| formula | symmetry | system | method | remark | surface energy γ [J m-2] |
|---|---|---|---|---|---|
| tetragonal Ta2W | P4/mmm, No. 123 | (110)-oriented surface, 9.2 Å slab | EAM (force field) | - | 2.11 |
| monoclinic ordered NiP0.5As0.5 | C2/m, No. 12 | (010)-oriented surface, 8.7 Å slab | r2SCAN | doubtful: it includes the strain energy of another functional's geometry | 1.04 |
| cubic ordered Ta0.25Nb0.75 | Fm-3m, No. 225 | (110)-oriented surface, 4.7 Å slab | PBE | - | 2.17 |
| monoclinic tungsten diarsenide | C2/m, No. 12 | (100)-oriented surface, 16.0 Å slab | PBE | - | 1.11 |